Calculated properties

Within LAK on r²SCAN geometries, an O atom (neighbours Zn at 1.94 Å (which has 4 O), Zn at 1.96 Å (4 O), In at 2.00 Å (4 O); 3.72 Å from the defect) at an O vacancy (charge 0; the missing O was bonded to 1 In, 1 Ga and 1 Zn; nearest metals Zn at 1.7 Å, In at 1.7 Å, Ga at 2.8 Å, In at 3.1 Å and Ga at 3.3 Å) in amorphous InGaZnO4 of low density (5.24 g/cm³) (remark: such values missed their lab check; a learned potential made the glass) is found to have a ¹⁷O quadrupolar coupling constant C_Q of -4.07 MHz and a quadrupolar asymmetry parameter η_Q of 0.77.